HSE06 predicts that the (11-20) surface of MgCuAs (P3m1) (8.2 Å film) has a CBM depth below vacuum of 3.97 eV. r2SCAN+rVV10 predicts that the (010) surface of AuAlS2 (P2/c) (7.1 Å film) has a CBM depth below vacuum of 3.67 eV. HSE06 gives a 2D sheet of ordered GeSe$_{0.5}$Te$_{0.5}$ (Pmc2$_1$, #26) (1L) a CBM depth below vacuum of 3.24 eV. SCAN+rVV10 gives ordered Sn$_{0.4}$Ge$_{0.6}$Se$_{0.2}$Te$_{0.8}$ (11-20) (R3m, #160) (6.5 Å slab) (remark: doubtful: the cell's symmetry or starting geometry may have kept it from a lower structure) a CBM depth below vacuum of 4.35 eV.